First-principles data

[r2SCAN] cubic WO3 (I23): crystal density = 7.19 g/cm³, energy above the lowest-energy combination of other phases = -47 meV/atom, E_coh = 6.43 eV/atom; vs experimental value: WO3 (P21/c): density = 7.16 g/cm³ (crystalline, approximate), cohesive energy = 2439.8 kJ/mol (standard enthalpy of atomisation at 298 K)
[r2SCAN] orthorhombic CuPSe (Pnma): crystal density = 4.97 g/cm³, energy above the lowest-energy combination of other phases = 6 meV/atom, E_coh = 3.45 eV/atom, electronic DOS g(EF) = 0.18 per eV per atom